AuLaCa2Te4 (P2/m, monoclinic) by r²SCAN → formation energy from the elements -1.39 eV per atom
Co2AlGe (Fm-3m) by BEEF-vdW → formation energy from the elements -0.33 eV per atom
Ta2AgNaN4 (P1, triclinic) by r²SCAN → formation energy from the elements -0.85 eV per atom
Fe9Al2Ga (P-3m1) by r²SCAN → formation energy from the elements -0.16 eV per atom
Ni2RuSi4 (R-3m, rhombohedral) by r²SCAN → formation energy from the elements -0.34 eV per atom
PdTiSi (P-62m, hexagonal) by MACE-MPA-0 (machine-learned potential) → formation energy from the elements -0.80 eV per atom
BiZnNaSb (I4/mmm, tetragonal) by GGA-PBEsol → formation energy from the elements -0.12 eV per atom
Pb3SnS2SeTe (I4mm, tetragonal) by PET-MAD-S 1.6 (machine-learned potential) → formation energy from the elements -0.55 eV per atom
Al4CN2O (I-42m, tetragonal) by mBEEF → formation energy from the elements -1.54 eV per atom
LiC2O2 (C2/m, monoclinic) by r²SCAN → formation energy from the elements -1.18 eV per atom
Mg4S2SeTe (P4/mmm, tetragonal) by r²SCAN → formation energy from the elements -1.36 eV per atom
Ni2CoNb3Si3 (P3m1, trigonal) by SevenNet-0 (machine-learned potential) → formation energy from the elements -0.17 eV per atom
Sn5S3Se2 (Immm) by PET-MAD-S 1.6 (machine-learned potential) → formation energy from the elements -0.42 eV per atom
B4N2PAs (Cm, monoclinic) by TM (remark: doubtful: it includes the strain energy of another functional's geometry) → formation energy from the elements -0.12 eV per atom
AgPt2Mg4 (R-3m, rhombohedral) by rev-vdW-DF2 (remark: doubtful: it includes the strain energy of another functional's geometry) → formation energy from the elements -0.62 eV per atom
SnBa2OS3 (Immm, orthorhombic) by rSCAN (remark: doubtful: it includes the strain energy of another functional's geometry) → formation energy from the elements -1.84 eV per atom